{"compound": "monoclinic HfO₂", "space_group": "No. 14", "system": "complex of Ba on the Hf site and F on the O site (BaHf–FO), charge -1, on the O site with 3 Hf at 2.04 to 2.14 Å, atom: Ba with 6 O at 2.36 to 2.60 Å and 1 F at 2.42 Å, part of the defect", "method": "HSE06 ΔSCF on r2SCAN geometries", "remark": "such values missed their lab check, which had only other elements", "Ba 3d core-level binding energy shift relative to substitutional Ba on the Hf site in charge state -2 [eV]": 0.53}